| Formula | Symmetry | Case | Method | Remark | Result |
|---|---|---|---|---|---|
| NiCuAl2 | P4/mmm | +1% biaxial strain in the (001) plane | PBEsol | doubtful | average in-plane stress (tensile positive) 1.313 GPa |
| rhombohedral Hf2Ti2NbN5 | R-3m, No. 166 | +1.2% biaxial strain in the (0001) plane | HSE06 | - | electronic density of states near the Fermi level (within about 0.2 eV) 0.261 states/eV per atom; strain energy 4.554 meV/atom; average in-plane stress (tensile positive) 5.710 GPa |
| Ta5W4Mo | P4/mmm | - | PET-MAD-S 1.6 (machine-learned potential) | - | lowest ω_opt(Γ) (< 0 if imaginary) 40.38 cm^-1 |
| rhombohedral NiCo3Ge3Si | R3, No. 146 | -0.8% biaxial strain in the (10-10) plane | r2SCAN | - | atomic volume 11.6 A^3/atom |
| CrS | P63/mmc | -1.2% biaxial strain in the (0001) plane | HSE06 | - | magnetic moment per atom 0.00 μB per atom |
| triclinic C12H16Cl2AgN4O8 | P-1, No. 2 | - | HSE06+D3(BJ) | - | E_form -0.09 eV/atom |
| cubic HgO | Pm-3m, No. 221 | - | PBEsol+SOC | - | electronic density of states near the Fermi level (within about 0.2 eV) 0.526 states/eV per atom; avg. Fermi velocity vF 1.818 10⁵ m/s |
| CdSnSi2O6 | R-3 | on the lattice of MgSnSi2O6 | r2SCAN+rVV10 | - | theoretical smallest direct gap 1.627 eV |
| CdZn4O5 | Immm | +4.5% uniaxial strain along [010] | r2SCAN | - | theoretical smallest direct gap 0.748 eV |
| tetragonal Ru2NiCuAl2 | P4mm, No. 99 | +1% uniaxial strain along [100] | r2SCAN | - | electronic density of states near the Fermi level (within about 0.4 eV) 0.819 states/eV per atom; strain energy 0.499 meV/atom; tension-positive uniaxial stress 1.407 GPa |
| Sc4RuFe | I422 | at 4 GPa | HSE06 | - | atomic volume 18.5 A^3/atom |
| orthorhombic Hf2TiMoN2 | Amm2, No. 38 | - | r2SCAN+rVV10 | - | E_form -1.20 eV/atom |
| cubic Li3AsSe4 | P-43m, No. 215 | - | HSE06 | - | atomic volume 23.9 A^3/atom |
| orthorhombic BeHg4Se3S2 | Imm2, No. 44 | at 1 GPa | HSE06 | - | theoretical smallest direct gap 0.382 eV |
| Cs2IrF6 | Fm-3m | - | AM05 | - | electronic density of states near the Fermi level (within about 0.2 eV) 0.918 states/eV per atom; near-EF spin polarization -97.84 %; largest local spin magnetic moment μ_spin 0.697 μ_B |
| monoclinic Pb4Cd2Te5Se | C2/m, No. 12 | -3% biaxial strain in the (001) plane | HSE06 | - | theoretical Eg 0.28 eV |